Calculated properties

We ran r2SCAN+rVV10 on a surface Mg atom (bonded to 5 O; 2.2 Å below the adsorbate-free surface's top heavy atom) beside intact adsorbed SiH2Cl2 on pristine MgO (100) facet (at a coverage of 0.71/nm²) (remark: a bond of the surface opens) and found that its shortest Mg–O bond length is 2.03 angstrom and its longest Mg–O bond length is 2.07 angstrom.